Relaxed structures from a DFT study of Al on Zn's site at the threading screw (c-type) dislocation in ZnO (P63mc)

They can include metastable forms and reference structures, such as a clean host or a free molecule. Learned potentials proposed many of the starting structures, and made any amorphous part.

The defect in the dipole's cell (AlO336Zn335, charge -1), relaxed in r2SCAN:
672
Lattice="17.7143 -19.567 2.6031 20.9673 19.567 -2.603 0 0 10.4225" pbc="T T T"
O 27.651 12.124 -1.494
O 18.063 12.089 -1.407
O 16.497 14.855 -1.424
O 21.242 12.122 -1.275
O 24.45 12.131 -1.303
O 19.632 14.956 -1.189
Zn 14.755 10.239 -1.058
O 22.843 14.954 -1.125
Zn 27.705 10.243 -0.913
Zn 16.396 12.969 -0.872
O 21.2 17.773 -0.887
Zn 26.096 7.438 -0.762
Zn 16.398 7.475 -0.847
Zn 18.013 10.223 -0.793
Zn 19.621 7.428 -0.659
Zn 21.235 10.243 -0.677
Zn 24.47 10.249 -0.715
Zn 26.092 13.048 -0.713
Zn 19.616 13.054 -0.666
Zn 18.002 4.647 -0.566
Zn 22.862 7.441 -0.626
Zn 22.849 13.05 -0.609
Zn 17.99 15.861 -0.595
Zn 21.251 4.647 -0.454
Zn 24.511 4.64 -0.493
Zn 21.226 15.849 -0.44
O 31.932 1.809 -0.181
Zn 19.65 1.876 -0.211
Zn 22.911 1.869 -0.184
O 5.111 4.653 -0.12
Zn 17.96 -0.89 0.121
Zn 21.227 -0.896 0.134
Zn 1.83 0.913 0.056
Zn 5.09 0.901 0.076
Zn 33.785 0.921 0.072
Zn 37.217 0.909 0.06
O 33.941 4.605 0.148
O 8.295 4.773 0.087
Zn 14.617 -0.884 0.197
Zn 24.484 -0.876 0.213
Zn 8.298 0.855 0.184
O 9.762 2.125 0.169
O 29.244 -2.042 0.296
Zn 27.729 -0.785 0.387
O 9.987 7.457 0.433
Zn 16.351 -3.659 0.532
Zn 6.713 3.668 0.494
O 11.644 4.641 0.61
O 11.593 10.261 0.592
O 30.926 -4.626 0.745
Zn 26.034 -3.639 0.654
O 30.728 4.644 0.673
Zn 11.537 1.537 0.753
Zn 32.382 3.553 0.823
O 13.212 7.46 0.798
Zn 13.136 -3.584 0.863
Zn 9.822 3.919 0.926
Zn 8.273 6.575 0.864
O 29.234 7.456 0.921
O 14.809 10.263 0.924
Zn 27.601 -6.57 1.009
O 8.278 -4.608 1.083
Zn 29.138 -3.86 1.128
O 32.7 -1.973 1.081
Zn 30.852 -1.652 1.14
O 13.448 1.989 1.088
O 14.837 4.69 1.148
O 16.428 7.459 1.132
O 27.631 10.252 1.065
O 16.42 13.063 1.102
Zn 11.566 -6.492 1.239
O 9.952 -1.709 1.191
O 27.605 4.637 1.209
Zn 11.535 6.519 1.228
O 26.017 7.452 1.213
O 18.029 10.255 1.183
Zn 30.857 -6.524 1.345
Zn 30.907 6.485 1.34
O 19.62 7.423 1.32
O 21.225 10.264 1.302
O 24.426 10.278 1.263
O 19.624 13.096 1.314
O 26.038 13.097 1.268
Zn 9.952 -9.319 1.375
O 5.098 -4.61 1.39
O 18.002 4.601 1.415
O 22.829 7.439 1.354
Zn 13.137 9.33 1.4
O 22.827 13.091 1.369
O 18.018 15.926 1.386
Zn 9.972 -3.687 1.502
O 29.227 1.764 1.5
O 21.225 4.607 1.526
O 24.445 4.613 1.49
Zn 29.303 9.321 1.538
O 21.225 15.899 1.538
Zn 8.35 -6.506 1.608
O 6.701 -1.803 1.567
O 35.671 -1.764 1.611
Zn 14.743 12.126 1.552
Zn 32.535 -3.871 1.654
O 3.48 -1.8 1.714
O 16.366 1.764 1.677
O 26.063 1.802 1.712
Zn 13.147 3.821 1.661
Zn 29.286 3.766 1.714
Zn 27.683 6.536 1.728
Zn 14.754 6.58 1.664
Zn 16.37 9.338 1.709
Zn 27.666 12.089 1.745
O 19.608 1.798 1.772
O 22.851 1.8 1.8
Zn 26.062 9.323 1.809
Zn 17.997 12.114 1.825
Zn 16.381 14.907 1.781
Zn 17.977 6.511 1.913
Zn 19.608 9.307 1.894
Zn 22.839 9.322 1.934
Zn 24.452 12.13 1.928
Zn 6.755 -3.734 1.992
O 1.846 0.991 2.038
O 37.243 1.005 2.042
Zn 16.34 3.718 2.006
Zn 21.223 6.515 2.026
Zn 24.458 6.523 1.979
Zn 21.217 12.122 1.956
Zn 19.591 14.926 2.043
O 17.946 -0.996 2.105
O 21.23 -0.985 2.117
O 5.117 0.992 2.064
O 33.857 1.104 2.087
Zn 26.094 3.743 2.117
Zn 22.833 14.916 2.106
Zn 3.503 -3.725 2.15
O 14.58 -1.049 2.232
O 24.515 -0.984 2.2
Zn 34.02 -0.886 2.211
O 8.344 1.018 2.184
Zn 19.592 3.727 2.199
Zn 22.843 3.729 2.229
Zn 8.258 -0.922 2.264
Zn 11.067 -0.648 2.252
Zn 14.64 0.959 2.296
Zn 21.202 17.698 2.346
O 19.56 -14.917 2.411
O 19.584 -3.753 2.392
O 22.841 -3.747 2.439
O 27.813 -1.012 2.415
Zn 1.86 -0.941 2.448
Zn 5.108 -0.95 2.419
Zn 37.288 -0.934 2.418
Zn 30.401 0.611 2.396
O 16.273 -14.927 2.481
O 16.33 -3.754 2.51
Zn 17.973 0.945 2.473
Zn 21.223 0.949 2.524
Zn 27.585 0.937 2.491
Zn 24.46 0.963 2.547
O 6.741 3.76 2.485
O 17.942 -12.139 2.611
O 21.197 -12.121 2.596
O 19.579 -9.329 2.642
O 17.963 -6.533 2.619
O 21.205 -6.527 2.582
O 26.091 -3.732 2.64
O 24.418 -12.078 2.73
O 16.338 -9.35 2.747
O 22.815 -9.305 2.691
O 24.457 -6.521 2.706
O 11.54 1.118 2.694
O 14.683 -12.14 2.787
O 14.725 -6.573 2.815
Zn 19.586 -1.829 2.826
Zn 3.476 1.83 2.776
Zn 35.62 1.831 2.801
O 32.41 3.882 2.8
O 8.342 6.566 2.84
O 26.071 -9.323 2.893
O 13.085 -3.796 2.85
Zn 16.308 -1.807 2.865
Zn 22.851 -1.823 2.871
Zn 6.704 1.827 2.901
O 9.945 3.849 2.878
Zn 17.933 -15.882 2.966
Zn 21.184 -15.885 2.971
O 13.094 -9.323 3.005
O 27.688 -6.528 2.987
Zn 26.108 -1.803 3.043
O 30.941 -1.103 3.027
O 9.982 9.317 3.04
Zn 14.677 -15.907 3.105
O 11.45 -12.122 3.104
Zn 17.977 -4.626 3.134
Zn 21.203 -4.624 3.097
O 29.298 -3.723 3.116
Zn 5.085 4.63 3.1
Zn 19.577 -13.089 3.164
Zn 22.799 -13.084 3.227
Zn 19.591 -7.448 3.239
O 11.492 -6.504 3.219
Zn 24.428 -4.619 3.218
Zn 9.814 1.917 3.212
O 11.596 6.492 3.211
Zn 16.343 -13.101 3.252
Zn 17.981 -10.286 3.291
Zn 21.195 -10.266 3.269
Zn 16.388 -7.472 3.348
Zn 22.806 -7.428 3.287
O 30.922 -6.494 3.332
Zn 14.779 -4.675 3.321
Zn 32.591 2.024 3.328
Zn 34.113 4.694 3.339
O 30.843 6.525 3.321
Zn 24.397 -10.232 3.404
O 9.881 -9.307 3.352
Zn 13.204 -1.932 3.412
Zn 8.246 4.678 3.391
O 13.2 9.289 3.38
Zn 13.11 -13.118 3.488
Zn 14.753 -10.282 3.466
Zn 26.014 -7.449 3.488
Zn 27.593 -4.649 3.537
O 9.77 -3.833 3.471
O 29.245 9.328 3.518
O 14.817 12.098 3.531
Zn 13.164 -7.456 3.639
O 8.251 -6.542 3.588
O 32.544 -3.673 3.623
Zn 29.227 -1.843 3.617
O 13.141 3.582 3.631
O 14.787 6.454 3.639
Zn 27.638 -10.244 3.665
O 29.087 3.925 3.656
O 27.59 6.592 3.707
Zn 9.919 7.442 3.65
O 16.412 9.277 3.687
O 27.631 12.12 3.724
Zn 11.547 -10.273 3.78
Zn 29.249 -7.437 3.796
Zn 11.547 -4.618 3.813
O 26.017 9.344 3.787
Zn 11.534 10.251 3.827
O 18.047 12.087 3.8
O 16.478 14.889 3.752
O 30.701 1.616 3.928
Zn 11.473 4.634 3.863
Zn 30.914 4.636 3.902
O 18.006 6.457 3.892
O 19.632 9.276 3.871
O 22.832 9.303 3.913
O 21.235 12.123 3.936
O 24.438 12.154 3.907
Zn 9.951 -7.452 4.005
Zn 30.853 -4.644 3.972
O 6.68 -3.642 3.981
O 11.353 -1.379 3.966
O 16.378 3.643 3.985
O 21.225 6.471 4.004
O 24.425 6.48 3.962
Zn 13.12 7.433 4.046
O 19.627 14.945 4.025
O 3.468 -3.667 4.13
O 26.033 3.653 4.11
Zn 29.306 7.46 4.133
O 22.841 14.963 4.087
O 8.182 -0.789 4.245
O 34.089 -0.776 4.216
O 19.603 3.67 4.177
O 22.824 3.665 4.209
Zn 14.751 10.23 4.159
Zn 9.561 -2.137 4.343
Zn 32.414 -1.822 4.29
O 14.621 0.843 4.295
Zn 12.775 1.723 4.349
Zn 14.691 4.603 4.339
Zn 27.687 10.242 4.307
Zn 16.386 13.004 4.321
O 21.205 17.769 4.329
Zn 8.274 -4.756 4.363
O 1.854 -0.882 4.428
O 5.059 -0.871 4.399
O 37.313 -0.874 4.398
Zn 16.352 7.422 4.36
Zn 17.989 10.217 4.411
O 27.576 0.816 4.466
O 17.953 0.89 4.45
O 21.212 0.892 4.504
O 24.439 0.88 4.527
Zn 28.892 2.235 4.536
Zn 27.577 4.827 4.513
Zn 19.591 7.426 4.549
Zn 26.028 7.509 4.463
Zn 21.215 10.245 4.534
Zn 24.44 10.279 4.501
Zn 19.603 13.043 4.547
Zn 26.082 13.065 4.501
Zn 5.102 -4.647 4.617
Zn 17.946 4.632 4.648
Zn 22.828 7.452 4.587
Zn 22.835 13.061 4.605
Zn 17.98 15.833 4.632
Zn 24.44 4.66 4.715
O 19.619 -1.87 4.808
Zn 35.65 -1.85 4.808
O 3.527 1.882 4.758
Zn 16.253 1.852 4.807
O 35.758 1.913 4.778
Zn 21.207 4.649 4.756
Zn 21.219 15.846 4.773
O 17.939 -15.802 4.946
Zn 6.674 -1.865 4.886
O 16.365 -1.87 4.854
O 22.894 -1.871 4.854
O 6.819 1.866 4.886
O 21.199 -15.811 4.951
Zn 3.467 -1.873 4.952
O 26.231 -1.854 5.035
Zn 19.57 1.872 4.994
Zn 22.822 1.877 5.046
Zn 26.025 1.898 5.05
O 14.678 -15.786 5.081
O 19.588 -13.034 5.142
O 17.976 -4.644 5.114
O 21.232 -4.644 5.077
O 10.15 1.883 5.144
O 5.15 4.644 5.083
O 16.338 -13.027 5.23
O 22.828 -13.027 5.208
O 21.216 -10.235 5.249
O 19.6 -7.44 5.218
O 24.502 -4.636 5.201
O 17.983 -10.254 5.269
O 16.384 -7.478 5.325
O 22.847 -7.428 5.267
O 14.796 -4.763 5.301
Zn 17.995 -0.887 5.326
Zn 21.244 -0.899 5.343
Zn 1.895 0.907 5.269
Zn 5.149 0.898 5.294
Zn 37.356 0.904 5.275
O 32.832 2.228 5.251
O 34.149 4.819 5.317
Zn 17.927 -17.729 5.365
O 14.731 -10.221 5.444
O 24.448 -10.223 5.38
O 13.33 -2.114 5.388
Zn 24.513 -0.896 5.408
Zn 14.789 -0.84 5.41
Zn 8.494 0.89 5.387
Zn 34.205 0.885 5.383
O 8.409 4.649 5.362
O 13.104 -12.972 5.46
O 26.087 -7.443 5.465
O 27.747 -4.631 5.51
Zn 19.572 -14.942 5.641
O 13.102 -7.444 5.622
Zn 19.606 -3.672 5.624
O 10.003 7.441 5.63
Zn 16.34 -14.941 5.717
Zn 16.372 -3.658 5.722
Zn 22.839 -3.676 5.668
O 29.695 -1.73 5.715
Zn 27.792 -0.803 5.66
Zn 6.74 3.663 5.724
Zn 17.982 -12.138 5.843
Zn 21.193 -12.12 5.827
O 11.493 -10.238 5.761
O 29.324 -7.454 5.776
Zn 17.995 -6.477 5.843
Zn 21.209 -6.477 5.814
O 11.448 -4.63 5.811
Zn 31.057 1.525 5.791
O 11.638 4.639 5.836
O 11.593 10.242 5.806
Zn 19.596 -9.301 5.873
Zn 22.804 -9.287 5.927
Zn 24.436 -6.474 5.938
O 30.967 -4.663 5.948
Zn 26.067 -3.651 5.882
O 30.833 4.675 5.898
Zn 14.774 -12.107 6.006
Zn 24.39 -12.1 5.974
Zn 16.399 -9.331 5.979
O 9.879 -7.445 5.987
Zn 11.556 -1.532 5.964
O 13.203 7.437 6.023
Zn 26.032 -9.308 6.119
Zn 14.814 -6.57 6.064
Zn 13.268 -3.911 6.139
Zn 9.96 3.583 6.072
Zn 8.329 6.489 6.058
O 29.233 7.485 6.118
O 14.81 10.243 6.137
Zn 13.165 -9.317 6.233
Zn 27.653 -6.496 6.203
Zn 32.647 3.93 6.169
Zn 11.559 -12.117 6.343
O 8.257 -4.68 6.339
Zn 29.287 -3.7 6.3
O 9.647 -1.979 6.288
O 32.538 -1.872 6.299
O 14.817 4.607 6.312
O 16.415 7.428 6.337
O 27.644 10.296 6.287
O 16.46 12.991 6.296
Zn 11.555 -6.511 6.421
O 13.14 1.712 6.42
O 26.025 7.478 6.441
O 18.038 10.219 6.388
O 29.16 1.986 6.462
O 27.634 4.7 6.481
Zn 11.523 6.49 6.466
Zn 30.916 6.548 6.52
O 19.629 7.414 6.529
O 21.233 10.262 6.514
O 24.432 10.291 6.479
O 19.636 13.09 6.528
O 26.052 13.117 6.48
Zn 9.954 -9.318 6.583
Zn 30.86 -6.528 6.598
O 5.094 -4.594 6.597
O 18.006 4.606 6.632
O 22.838 7.439 6.567
Zn 13.139 9.311 6.61
O 22.837 13.1 6.583
O 18.032 15.924 6.615
Zn 13.121 3.688 6.728
O 21.241 4.605 6.738
O 24.466 4.609 6.695
Zn 29.311 9.348 6.749
Zn 14.755 12.114 6.75
Zn 32.512 -3.811 6.838
O 35.682 -1.806 6.799
O 16.395 1.809 6.805
Zn 14.744 6.504 6.837
O 21.238 15.909 6.751
Zn 8.338 -6.57 6.857
Zn 9.944 -3.814 6.86
O 3.487 -1.792 6.935
O 6.729 -1.756 6.86
Al 31.018 -1.17 6.907
Zn 16.369 9.311 6.91
O 19.621 1.806 6.977
O 22.88 1.801 7.027
O 26.154 1.779 7.016
Zn 29.344 3.842 6.956
Zn 27.697 6.599 6.986
Zn 26.075 9.358 7.03
Zn 18.028 12.069 7.037
Zn 16.46 14.805 7.021
Zn 17.979 6.516 7.123
Zn 19.622 9.295 7.106
Zn 22.849 9.323 7.146
Zn 24.469 12.147 7.141
Zn 6.753 -3.709 7.193
Zn 16.342 3.739 7.228
Zn 21.232 6.512 7.238
Zn 24.469 6.521 7.192
Zn 21.232 12.121 7.168
O 17.994 -17.672 7.346
O 17.971 -0.981 7.315
O 21.233 -0.975 7.325
O 31.311 0.492 7.298
O 1.885 0.99 7.253
O 5.158 1.004 7.278
O 37.315 0.994 7.262
Zn 26.12 3.738 7.331
Zn 19.613 14.924 7.253
Zn 22.849 14.93 7.318
Zn 3.502 -3.719 7.37
O 14.742 -1.011 7.413
O 24.49 -0.982 7.388
Zn 34.057 -0.934 7.437
O 34.136 1.002 7.359
O 8.525 1.06 7.423
Zn 19.603 3.733 7.405
Zn 22.862 3.732 7.449
Zn 8.448 -0.947 7.487
Zn 12.034 0.641 7.477
Zn 14.838 0.927 7.497
O 19.6 -14.91 7.621
O 19.594 -3.744 7.605
O 22.833 -3.746 7.647
O 27.761 -0.982 7.623
Zn 5.117 -0.936 7.647
Zn 37.282 -0.945 7.623
Zn 21.196 17.715 7.551
O 16.347 -14.897 7.696
O 16.345 -3.748 7.712
Zn 1.861 -0.94 7.666
Zn 17.986 0.961 7.67
Zn 21.239 0.956 7.734
Zn 27.921 1.055 7.701
O 6.76 3.76 7.704
O 17.975 -12.123 7.822
O 21.222 -12.126 7.807
O 17.977 -6.527 7.825
O 21.211 -6.53 7.793
Zn 24.515 0.962 7.76
O 24.459 -12.132 7.95
O 19.595 -9.326 7.852
O 22.831 -9.324 7.905
O 24.448 -6.532 7.917
O 26.059 -3.736 7.858
O 11.546 -1.121 7.916
O 14.756 -12.055 7.986
O 16.368 -9.319 7.957
O 14.748 -6.555 8.042
Zn 19.602 -1.82 8.043
Zn 3.514 1.837 7.986
O 8.356 6.572 8.034
O 26.066 -9.359 8.096
O 13.143 -3.841 8.091
Zn 16.38 -1.818 8.138
Zn 22.845 -1.821 8.084
Zn 6.792 1.812 8.052
Zn 35.726 1.83 8.095
O 32.444 3.693 8.11
O 10.009 3.8 8.06
Zn 17.979 -15.879 8.182
Zn 21.217 -15.885 8.181
O 13.108 -9.295 8.214
O 27.656 -6.606 8.176
O 29.207 -3.915 8.249
Zn 26.065 -1.792 8.237
Zn 14.746 -15.89 8.296
O 11.486 -12.076 8.328
Zn 17.992 -4.624 8.337
Zn 21.203 -4.628 8.309
Zn 32.47 1.71 8.278
Zn 5.105 4.622 8.323
Zn 19.598 -13.086 8.378
Zn 22.816 -13.099 8.443
O 11.49 -6.48 8.405
Zn 24.404 -4.63 8.434
Zn 13.275 -1.912 8.441
O 11.596 6.505 8.447
Zn 16.371 -13.077 8.459
Zn 17.996 -10.276 8.507
Zn 21.203 -10.272 8.482
Zn 19.598 -7.449 8.451
Zn 22.804 -7.446 8.499
O 30.922 -1.777 8.524
Zn 8.31 4.67 8.529
O 30.846 6.474 8.506
Zn 24.406 -10.279 8.61
O 9.884 -9.271 8.565
Zn 16.411 -7.455 8.577
O 30.915 -6.517 8.575
Zn 14.839 -4.671 8.607
Zn 9.897 1.935 8.618
Zn 34.133 4.604 8.597
O 13.201 9.306 8.591
Zn 13.198 -12.969 8.736
Zn 14.782 -10.22 8.689
Zn 25.988 -7.493 8.693
Zn 27.524 -4.737 8.729
Zn 29.041 -2.012 8.739
O 13.328 3.836 8.699
O 29.254 9.295 8.729
O 14.819 12.109 8.735
Zn 13.166 -7.428 8.841
O 8.299 -6.444 8.832
O 32.641 -3.888 8.805
O 9.944 -3.577 8.83
O 14.841 6.544 8.819
Zn 27.638 -10.267 8.874
O 29.299 3.549 8.938
Zn 9.918 7.44 8.871
O 16.429 9.315 8.891
Zn 11.554 -10.224 8.996
Zn 29.237 -7.45 9.008
Zn 11.546 4.616 9.035
O 27.666 6.461 8.957
O 26.049 9.297 9.005
Zn 11.53 10.244 9.033
Zn 11.613 -4.626 9.066
Zn 30.832 -4.614 9.148
Zn 30.968 4.613 9.108
O 18.028 6.471 9.105
O 19.648 9.277 9.085
O 22.847 9.294 9.124
Zn 9.967 -7.421 9.238
O 6.711 -3.632 9.172
O 11.748 1.383 9.185
O 16.422 3.647 9.218
O 21.248 6.469 9.216
O 24.455 6.462 9.169
Zn 13.139 7.446 9.237
O 3.49 -3.66 9.347
O 26.09 3.642 9.306
O 34.057 -0.815 9.435
O 19.643 3.671 9.385
O 22.87 3.668 9.426
Zn 29.335 7.433 9.369
Zn 8.394 -4.597 9.533
Zn 32.563 -2.055 9.506
Zn 10.294 -1.717 9.545
O 8.459 -0.828 9.488
O 14.928 0.795 9.478
Zn 6.738 -7.416 9.555
O 1.865 -0.882 9.645
O 5.132 -0.878 9.624
O 37.292 -0.868 9.606
Zn 13.543 2.139 9.568
Zn 14.824 4.757 9.595
O 18.055 0.88 9.651
O 21.28 0.893 9.714
O 24.553 0.889 9.739
O 27.946 0.892 9.688
Zn 27.771 4.615 9.659
Zn 5.142 -4.623 9.83
O 19.597 -1.868 10.026
Zn 6.828 -1.841 9.993
Zn 35.637 -1.838 10.045
O 3.468 1.881 9.968
O 6.726 1.883 10.041
Zn 29.706 1.892 9.988
O 16.294 -1.859 10.123
O 22.88 -1.864 10.069
Zn 16.432 1.871 10.126
Zn 26.24 1.856 10.136
O 35.509 1.858 10.078
O 17.961 -15.803 10.165
O 21.216 -15.804 10.162
Zn 3.505 -1.857 10.153
O 26.168 -1.839 10.231
O 14.708 -15.807 10.291
O 17.946 -4.641 10.321
O 21.213 -4.642 10.29
O 16.334 -13.023 10.442
O 19.585 -13.026 10.357
O 22.825 -13.035 10.422
O 19.58 -7.435 10.432
O 24.471 -4.64 10.415
O 12.967 -1.877 10.372
O 17.963 -10.238 10.485
O 21.204 -10.234 10.461
O 22.828 -7.431 10.477
Zn 17.975 -17.73 10.591
O 24.432 -10.238 10.587
O 16.338 -7.444 10.554
O 14.689 -4.649 10.577
O 13.099 -13.049 10.712
O 14.716 -10.237 10.668
O 26.044 -7.483 10.673
O 27.636 -4.736 10.714
O 13.084 -7.444 10.821
Zn 19.584 -3.674 10.836
Zn 16.357 -14.935 10.917
Zn 19.59 -14.934 10.853
O 27.689 -10.254 10.857
Zn 22.819 -3.671 10.882
Zn 21.196 -12.12 11.039
O 11.489 -10.255 10.974
O 29.305 -7.458 10.993
Zn 21.195 -6.477 11.026
O 11.459 -4.637 11.038
Zn 17.977 -12.126 11.054
Zn 19.586 -9.298 11.086
Zn 22.798 -9.291 11.135
Zn 17.976 -6.474 11.064
Zn 24.418 -6.477 11.148
Zn 14.765 -12.124 11.233
Zn 24.399 -12.117 11.174
Zn 16.374 -9.309 11.194
O 9.889 -7.443 11.214
Zn 26.012 -9.338 11.335
Zn 14.756 -6.493 11.263
Zn 13.155 -9.309 11.449
Zn 11.553 -12.134 11.548
O 17.896 -17.689 12.573
